We ran LDA on orthorhombic Hf3Ti5N4 (space group Amm2, No. 38) and found that its computed band gap is 0.00 eV.